We ran r2SCAN+rVV10 on the reaction Si-CH3 + H2S → Si-SH + CH4 of one molecule with one Si-CH3 bond in amorphous hydrogenated silicon carbonitride (a-SiCN:H) containing 39 at.% hydrogen (Si36N22C28H54 model) (at one 1.87 Å bond picked for a low transition state, with the attacked Si bonded to 1 N and 3 C, and the leaving C to 3 H and 1 Si at angles of 111°, 111° and 112° to the bond, in the product) (remark: the glass is a bond-switching model) and found that its Bader charge on the attacked Si atom is 2.83 e and its Bader charge on the S atom of the molecule is -0.67 e.
We ran r2SCAN+rVV10 on the reaction Si-CH3 + H2 → Si-H + CH4 of one molecule with one Si-CH3 bond in porous low-k organosilicate glass (SiCOH) with two methyl groups per three Si atoms (simulated as Si27C18O45H54) (at one 1.84 Å bond picked as typical, with the attacked Si bonded to 3 O and 1 C, and the leaving C to 3 H and 1 Si at angles of 111°, 111° and 112° to the bond, in the product) (remark: the glass is a bond-switching model) and found that its Bader charge on the attacked Si atom is 3.14 e and its net Bader charge on the reacting molecule's attacking H is -0.68 e.